Relaxed structures from a DFT study of the In vacancy at the In core of the 90° Shockley partial in InP (F-43m)

They can include metastable forms and reference structures, such as a clean host or a free molecule. Learned potentials proposed many of the starting structures, and made any amorphous part.

The defect in the dipole's cell (In287P288, charge -1), relaxed in r2SCAN:
575
Lattice="20.4103 -20.5032 0.021 22.9027 20.5032 -0.0398 0 0 16.707" pbc="T T T"
P 16.286 -14.084 0.012
P 11.419 -10.656 0.029
P 18.675 -10.668 0.013
In 13.835 -9.75 0.021
In 21.091 -9.82 0.005
P 21.132 -7.259 0.013
P 28.304 -7.278 0.004
P 13.862 -7.171 0.031
In 16.306 -6.351 0.029
In 23.541 -6.401 0.005
In 30.698 -6.43 0.023
In 8.985 -6.305 0.027
P 30.778 -3.863 0.011
P 37.694 -3.921 -0.001
P 23.682 -3.839 0.006
P 8.905 -3.731 0.019
In 3.963 -2.977 0.003
In 18.882 -2.968 0.026
In 26.088 -2.965 -0.004
In 11.332 -2.787 0.03
In 8.284 0.444 0.047
In 21.662 0.44 0.012
P 36.887 2.942 -0.006
P 22.043 2.985 -0.001
In 17.372 3.894 0.005
In 24.466 3.862 -0.006
P 17.425 6.44 0.002
P 24.594 6.42 -0.003
P 31.884 6.364 0.041
In 19.819 7.279 -0.001
In 27.016 7.274 0.004
In 34.309 7.264 -0.004
P 12.647 9.8 -0.02
P 19.834 9.832 0.004
P 27.062 9.839 -0.003
In 15.041 10.633 0.03
In 22.231 10.694 -0.007
In 29.484 10.711 0.014
P 22.181 13.253 -0.015
P 29.468 13.281 -0.009
In 17.391 14.033 -0.004
In 24.587 14.108 -0.02
In 19.642 17.501 -0.031
P 16.43 -3.791 0.052
P 3.567 -0.435 0.058
P 19.224 -0.422 0.068
In 31.864 3.784 0.113
P 15.005 13.182 0.087
In 33.181 -3.08 0.287
In 14.436 0.697 0.254
P 33.933 -0.61 0.898
P 12.019 0.667 1.369
P 36.007 -0.622 1.742
P 11.506 2.823 1.823
P 30.038 -0.496 2.008
In 25.347 0.442 1.996
In 40.868 0.453 2.038
In 6.805 3.879 2.04
In 9.089 7.243 2.034
In 23.23 17.516 2.048
P 22.866 20.065 2.042
P 17.639 -17.501 2.089
In 20.054 -16.645 2.092
P 19.92 -14.09 2.093
P 27.1 -14.075 2.064
In 15.032 -13.253 2.1
In 22.33 -13.241 2.088
P 15.033 -10.674 2.1
P 22.287 -10.683 2.091
P 29.458 -10.71 2.076
In 31.857 -9.898 2.084
In 17.459 -9.807 2.102
In 24.688 -9.826 2.088
In 10.216 -9.743 2.119
P 31.842 -7.359 2.092
P 24.718 -7.269 2.091
P 10.227 -7.16 2.116
P 17.505 -7.241 2.114
In 19.932 -6.397 2.101
In 27.118 -6.429 2.086
In 12.64 -6.183 2.096
P 27.221 -3.869 2.08
P 5.206 -3.822 2.096
P 20.077 -3.837 2.111
P 12.665 -3.582 2.115
In 36.512 -3.135 2.103
In 22.5 -2.971 2.089
In 29.615 -3.038 2.096
In 7.631 -2.935 2.149
In 15.186 -2.866 2.114
P 22.899 -0.427 2.065
In 4.846 0.424 2.12
P 4.432 2.972 2.061
P 18.461 2.974 2.102
P 25.692 2.988 2.066
In 35.548 3.728 2.081
In 20.861 3.841 2.09
In 28.15 3.824 2.074
In 13.812 3.937 2.058
P 35.51 6.324 2.071
P 20.988 6.404 2.088
P 28.238 6.392 2.084
P 13.817 6.47 2.069
In 30.674 7.245 2.132
In 16.23 7.254 2.094
In 23.39 7.274 2.085
P 16.236 9.804 2.113
P 23.429 9.835 2.083
P 30.706 9.826 2.101
In 18.628 10.662 2.094
In 25.841 10.695 2.083
P 18.582 13.217 2.094
P 25.806 13.257 2.071
In 20.97 14.09 2.077
In 28.226 14.123 2.082
P 20.839 16.647 2.058
In 34.222 -6.535 2.222
P 7.302 -0.385 2.224
In 18.019 0.43 2.169
P 15.561 -0.336 2.296
P 33.033 2.886 2.25
P 34.163 -3.996 2.408
In 32.346 0.417 2.649
In 28.812 0.427 4.041
In 37.097 0.433 3.991
P 26.423 -0.44 4.131
P 39.58 -0.43 4.057
In 1.176 0.436 4.146
P 7.949 3.024 4.113
P 14.92 3.03 4.141
P 36.857 2.976 4.149
In 10.369 3.753 4.088
In 39.299 3.846 4.13
P 10.302 6.344 4.075
P 24.441 16.655 4.141
In 19.641 17.532 4.135
P 21.253 -17.516 4.176
In 23.661 -16.667 4.172
P 16.28 -14.097 4.182
P 23.518 -14.11 4.174
In 25.915 -13.259 4.165
In 18.702 -13.238 4.18
P 11.418 -10.673 4.198
P 18.674 -10.678 4.184
P 25.858 -10.705 4.172
In 28.258 -9.886 4.163
In 21.089 -9.826 4.179
In 13.829 -9.748 4.177
P 21.132 -7.267 4.183
P 28.248 -7.341 4.175
P 13.85 -7.168 4.167
In 30.657 -6.592 4.187
In 23.537 -6.403 4.176
In 8.981 -6.285 4.207
In 16.293 -6.336 4.195
P 30.636 -4.067 4.168
P 37.704 -3.897 4.204
P 16.398 -3.775 4.208
P 23.674 -3.846 4.174
P 8.966 -3.729 4.202
In 3.948 -2.99 4.184
In 18.86 -2.966 4.193
In 26.079 -2.989 4.165
P 3.585 -0.443 4.163
P 19.265 -0.427 4.219
In 21.708 0.432 4.168
P 29.348 2.947 4.185
P 22.058 2.98 4.168
In 24.478 3.846 4.157
In 17.298 3.863 4.184
P 17.409 6.419 4.184
P 24.597 6.407 4.166
P 31.877 6.354 4.244
In 34.309 7.245 4.166
In 12.647 7.285 4.168
In 19.802 7.265 4.175
In 27.017 7.265 4.169
P 12.636 9.825 4.168
P 19.829 9.82 4.178
P 27.057 9.829 4.167
In 15.046 10.613 4.211
In 22.224 10.686 4.172
In 29.477 10.704 4.181
P 22.176 13.243 4.164
P 29.467 13.268 4.166
In 17.391 14.049 4.189
In 24.581 14.099 4.159
In 11.428 -2.586 4.262
In 8.643 0.519 4.285
In 31.846 3.775 4.331
P 15.023 13.155 4.263
In 14.143 0.543 4.362
In 32.921 -3.118 4.488
P 32.242 -0.631 5.128
In 11.357 0.181 5.222
P 30.161 -0.628 5.954
P 36.127 -0.494 6.136
In 40.842 0.441 6.147
P 27.11 -14.093 6.249
P 29.463 -10.724 6.237
In 29.574 -3.123 6.241
In 7.603 -2.953 6.249
P 7.149 -0.427 6.207
In 4.76 0.421 6.248
In 25.318 0.455 6.244
P 11.483 2.849 6.157
P 4.434 2.976 6.233
In 28.115 3.849 6.247
In 6.824 3.853 6.219
In 13.769 3.903 6.219
P 13.836 6.454 6.245
In 9.105 7.217 6.168
P 25.796 13.242 6.248
In 28.213 14.102 6.247
P 20.839 16.664 6.227
In 23.231 17.53 6.227
P 22.877 20.082 6.187
P 17.616 -17.51 6.261
In 20.039 -16.657 6.261
P 19.909 -14.098 6.27
In 22.321 -13.251 6.263
In 15.074 -13.213 6.271
P 22.277 -10.69 6.27
P 15.048 -10.648 6.263
In 31.852 -9.879 6.283
In 10.214 -9.769 6.291
In 17.473 -9.8 6.271
In 24.677 -9.832 6.256
P 24.701 -7.276 6.267
P 31.842 -7.337 6.298
P 10.23 -7.194 6.283
P 17.517 -7.24 6.267
In 27.104 -6.454 6.264
In 19.94 -6.395 6.271
In 12.674 -6.294 6.292
P 27.182 -3.898 6.266
P 5.185 -3.848 6.275
P 20.087 -3.839 6.267
P 12.731 -3.748 6.269
In 22.507 -2.974 6.263
In 36.505 -3.042 6.277
In 15.194 -2.892 6.327
P 22.903 -0.432 6.252
In 18.029 0.425 6.301
P 18.471 2.972 6.259
P 25.673 2.998 6.255
In 20.869 3.838 6.255
In 35.641 3.849 6.28
P 20.992 6.402 6.26
P 28.224 6.408 6.264
P 35.558 6.408 6.256
In 16.231 7.263 6.276
In 23.395 7.266 6.255
In 30.658 7.261 6.311
P 16.243 9.813 6.3
P 23.428 9.827 6.259
P 30.696 9.83 6.275
In 18.636 10.661 6.268
In 25.839 10.682 6.256
P 18.595 13.213 6.267
In 20.976 14.104 6.25
In 34.233 -6.526 6.367
P 15.573 -0.346 6.367
P 33.218 2.944 6.431
P 34.188 -3.981 6.484
In 33.841 0.467 6.817
P 10.716 -0.44 7.836
In 29.098 0.434 8.197
In 37.368 0.41 8.171
In 10.342 3.872 8.178
P 21.248 -17.516 8.346
In 23.654 -16.665 8.335
P 23.529 -14.102 8.344
In 25.918 -13.216 8.32
P 25.879 -10.663 8.34
In 28.287 -9.84 8.321
P 28.303 -7.279 8.348
In 26.086 -2.963 8.348
In 11.302 -2.901 8.254
P 19.323 -0.438 8.339
P 26.605 -0.431 8.265
P 39.761 -0.442 8.281
In 1.173 0.433 8.334
In 8.34 0.387 8.292
In 21.728 0.442 8.332
P 36.886 2.943 8.348
P 7.976 2.963 8.296
P 22.062 2.99 8.346
P 29.38 2.974 8.315
P 15.001 3.123 8.31
In 17.369 3.91 8.346
In 24.478 3.863 8.344
In 39.304 3.86 8.325
P 10.268 6.427 8.276
P 24.595 6.42 8.35
In 12.653 7.269 8.326
P 12.648 9.81 8.341
In 22.238 10.702 8.347
P 29.444 13.248 8.342
P 22.185 13.26 8.341
In 24.591 14.113 8.336
P 24.456 16.67 8.319
In 19.644 17.504 8.324
P 16.283 -14.084 8.366
In 18.706 -13.229 8.362
P 11.417 -10.674 8.384
P 18.671 -10.666 8.366
In 13.846 -9.805 8.372
In 21.087 -9.817 8.359
P 21.127 -7.255 8.367
P 13.894 -7.247 8.355
In 8.96 -6.362 8.368
In 16.321 -6.381 8.366
In 23.537 -6.396 8.358
In 30.697 -6.428 8.373
P 30.775 -3.86 8.364
P 37.696 -3.917 8.355
P 8.87 -3.812 8.358
P 16.47 -3.828 8.358
P 23.678 -3.833 8.358
In 3.967 -2.974 8.364
In 18.908 -2.974 8.366
P 3.61 -0.427 8.369
P 31.88 6.356 8.396
P 17.445 6.455 8.358
In 19.833 7.292 8.351
In 27.016 7.266 8.356
In 34.306 7.251 8.352
P 19.843 9.844 8.359
P 27.051 9.827 8.35
In 15.042 10.64 8.386
In 29.472 10.687 8.363
P 15.007 13.189 8.442
In 17.393 14.038 8.351
In 14.589 0.597 8.544
In 31.861 3.778 8.469
In 33.18 -3.08 8.639
P 33.93 -0.608 9.252
In 12.076 0.579 9.725
P 36.004 -0.618 10.096
P 12.749 -3.726 10.312
P 11.43 3.024 10.303
In 6.783 3.883 10.343
In 9.07 7.282 10.347
P 17.644 -17.498 10.441
In 20.061 -16.643 10.439
P 19.924 -14.087 10.445
P 27.093 -14.07 10.401
In 22.335 -13.241 10.434
P 22.288 -10.681 10.443
P 29.45 -10.678 10.418
In 31.855 -9.884 10.437
In 24.69 -9.824 10.433
P 24.715 -7.266 10.442
P 31.841 -7.347 10.446
In 27.118 -6.432 10.435
In 12.677 -6.297 10.402
P 27.217 -3.869 10.433
In 22.505 -2.963 10.446
In 29.611 -3.037 10.449
In 15.266 -2.929 10.431
P 30.03 -0.494 10.366
P 22.905 -0.419 10.427
In 4.857 0.427 10.446
In 25.353 0.444 10.357
In 40.885 0.457 10.388
P 4.416 2.971 10.405
P 18.504 2.988 10.434
P 25.696 2.991 10.423
In 35.548 3.725 10.437
In 28.153 3.824 10.431
In 13.784 3.937 10.371
In 20.893 3.858 10.439
P 35.51 6.321 10.429
P 21.006 6.417 10.44
P 28.238 6.392 10.439
P 13.842 6.477 10.424
In 16.243 7.271 10.442
In 23.405 7.285 10.44
P 23.438 9.846 10.438
In 18.637 10.672 10.448
In 25.85 10.705 10.437
P 18.588 13.226 10.449
P 25.818 13.267 10.427
In 20.976 14.097 10.433
In 28.237 14.135 10.43
P 20.844 16.654 10.414
In 23.234 17.522 10.406
P 22.89 20.073 10.385
In 15.035 -13.261 10.463
P 15.037 -10.685 10.47
In 10.216 -9.759 10.475
In 17.461 -9.81 10.461
P 10.233 -7.178 10.46
P 17.507 -7.242 10.473
In 19.933 -6.393 10.46
P 5.238 -3.808 10.457
P 20.081 -3.831 10.47
In 36.512 -3.13 10.457
In 7.671 -2.915 10.471
P 7.322 -0.366 10.522
P 15.906 -0.443 10.496
In 18.268 0.429 10.473
In 30.674 7.242 10.488
P 16.246 9.818 10.468
P 30.705 9.822 10.453
In 34.223 -6.529 10.576
P 33.032 2.884 10.606
P 34.163 -3.991 10.763
In 32.341 0.416 11.003
P 12.309 -0.421 12.138
In 37.103 0.435 12.343
P 39.588 -0.425 12.405
In 28.807 0.428 12.403
P 14.926 2.982 12.449
In 10.268 3.952 12.374
P 10.258 6.492 12.443
P 21.25 -17.517 12.529
In 23.655 -16.665 12.52
P 16.285 -14.096 12.545
P 23.519 -14.109 12.525
In 25.914 -13.255 12.507
In 18.707 -13.236 12.535
P 18.677 -10.673 12.545
P 25.857 -10.701 12.522
In 28.255 -9.879 12.516
In 21.093 -9.823 12.534
In 13.833 -9.749 12.546
P 21.131 -7.262 12.544
P 28.247 -7.335 12.529
P 13.851 -7.164 12.541
In 30.655 -6.586 12.542
In 23.538 -6.401 12.532
In 9.036 -6.232 12.547
P 30.635 -4.063 12.523
P 23.671 -3.842 12.535
P 9.067 -3.63 12.547
In 3.962 -2.981 12.535
In 26.079 -2.99 12.523
In 11.644 -2.88 12.462
P 3.611 -0.431 12.513
P 26.415 -0.438 12.499
In 1.191 0.437 12.498
In 14.682 0.41 12.54
P 29.348 2.948 12.543
P 22.072 2.99 12.527
P 36.863 2.978 12.504
P 7.887 3.101 12.467
In 17.311 3.839 12.509
In 39.306 3.847 12.486
In 24.491 3.857 12.515
P 17.41 6.399 12.528
P 24.611 6.421 12.523
In 34.311 7.246 12.523
In 12.652 7.303 12.498
In 19.804 7.257 12.526
In 27.031 7.285 12.524
P 12.64 9.843 12.52
P 19.831 9.815 12.531
P 27.08 9.854 12.522
In 22.227 10.686 12.526
In 29.503 10.739 12.532
P 22.182 13.245 12.519
P 29.512 13.319 12.515
In 17.394 14.055 12.542
In 24.587 14.105 12.513
P 24.454 16.662 12.496
In 19.641 17.536 12.488
P 11.42 -10.671 12.559
In 16.3 -6.346 12.562
P 37.705 -3.892 12.558
P 16.41 -3.78 12.581
In 18.875 -2.955 12.555
P 19.31 -0.418 12.631
In 21.748 0.439 12.556
P 31.878 6.356 12.601
In 15.05 10.624 12.562
P 15.026 13.164 12.617
In 8.389 0.583 12.685
In 31.846 3.776 12.688
In 32.921 -3.115 12.842
P 32.242 -0.629 13.483
In 10.88 0.624 13.935
P 30.162 -0.628 14.311
P 11.447 3.071 14.435
P 36.128 -0.493 14.487
In 40.845 0.44 14.498
In 13.822 3.898 14.524
P 22.881 20.083 14.536
P 17.619 -17.511 14.617
In 20.042 -16.657 14.618
P 19.913 -14.099 14.625
P 27.091 -14.066 14.614
In 22.325 -13.252 14.617
In 15.076 -13.202 14.631
P 22.281 -10.692 14.623
P 29.454 -10.691 14.61
P 15.048 -10.633 14.634
In 31.852 -9.873 14.636
In 17.475 -9.791 14.633
In 24.681 -9.835 14.612
In 10.218 -9.75 14.645
P 24.705 -7.279 14.622
P 10.23 -7.162 14.641
P 17.513 -7.229 14.644
In 27.107 -6.457 14.622
In 19.94 -6.389 14.633
P 27.184 -3.901 14.622
P 5.218 -3.832 14.62
P 20.078 -3.831 14.64
In 29.575 -3.122 14.597
In 22.504 -2.973 14.627
In 36.505 -3.041 14.63
In 7.635 -2.916 14.615
In 25.312 0.457 14.619
P 4.401 2.976 14.6
P 18.462 2.979 14.612
P 25.674 3.001 14.616
In 20.872 3.84 14.609
In 6.769 3.888 14.581
In 28.117 3.856 14.605
In 35.645 3.852 14.633
P 13.838 6.446 14.572
P 20.991 6.403 14.615
P 28.229 6.418 14.621
P 35.562 6.412 14.612
In 9.078 7.261 14.559
In 16.236 7.258 14.615
In 23.396 7.27 14.609
P 16.243 9.807 14.648
P 23.434 9.832 14.613
P 30.702 9.849 14.629
In 18.636 10.657 14.619
In 25.847 10.691 14.61
P 18.594 13.21 14.62
P 25.812 13.252 14.6
In 20.975 14.103 14.602
In 28.23 14.117 14.6
P 20.838 16.662 14.578
In 23.229 17.53 14.577
P 31.842 -7.332 14.652
In 34.234 -6.523 14.72
In 12.662 -6.26 14.654
P 12.706 -3.667 14.679
In 15.207 -2.894 14.69
P 7.086 -0.414 14.676
P 22.893 -0.429 14.655
In 4.694 0.419 14.657
In 18.03 0.439 14.698
In 30.661 7.274 14.665
P 34.188 -3.978 14.837
P 15.534 -0.341 14.819
P 33.223 2.946 14.785
In 33.843 0.468 15.17
P 10.789 -0.208 16.439
In 37.368 0.409 16.523
In 10.314 3.878 16.536
P 26.614 -0.434 16.624
P 39.76 -0.445 16.63
In 29.104 0.436 16.55
P 10.271 6.421 16.644
P 21.242 -17.517 16.709
In 23.646 -16.662 16.711
P 23.523 -14.101 16.707
In 18.708 -13.23 16.716
In 25.91 -13.213 16.698
P 25.878 -10.661 16.703
In 28.284 -9.838 16.701
In 1.14 0.431 16.704
P 7.951 3.002 16.652
P 29.384 2.977 16.669
P 14.968 3.152 16.659
In 39.304 3.86 16.678
In 12.659 7.259 16.663
P 24.452 16.664 16.664
